DFT results

| crystal | system | theory | result |
|---|---|---|---|
| TS of the ligand exchange Pt(CH3)2(CO)2(g) + SiH2Cl2(g) → Pt(CH3)Cl(CO)2(g) + SiH2ClCH3(g) | S = 0 pathway | ωB97X-D3(BJ) | Pt-C distance (breaking bond) 2.32 Å; Pt-C Mayer bond order (breaking bond) 0.35; Si-Cl distance (breaking bond) 2.29 Å; Si-Cl Mayer bond order (breaking bond) 0.78; Pt-Cl distance (forming bond) 2.99 Å; Pt-Cl Mayer bond order (forming bond) 0.19 |
| gas-phase protolysis Pt(CH3)3Cp + HCOOH → Pt(HCOO)(CH3)2Cp + CH4 | - | ωB97X-D3(BJ) | Pt-C distance (reacting bond in the first reactant) 2.05 Å; Pt-C Mayer bond order (reacting bond in the first reactant) 0.94; Hirshfeld charge on the Pt in the first reactant 0.49 e; H-O distance (reacting bond in the second reactant) 0.97 Å; H-O Mayer bond order (reacting bond in the second reactant) 0.95 |